Computed values

At the RPBE level, Zn on Ta's site next to a vacancy of Ta in θ-TaN (space group P-6m2) (in the lowest form on its migration path) (remark: not checked against measurements) shows a defect relaxation volume of -3.7 Å^3, a local magnetic moment on the solute atom of 0.0 μ_B and a defect-induced change in total magnetic moment of 0.0 μ_B.